DFT results

r²SCAN+rVV10 gives C5H14Cl2N2O3Pt (space group P-1) an effective mass of holes at 3° to the c-axis of 4.7 m_e.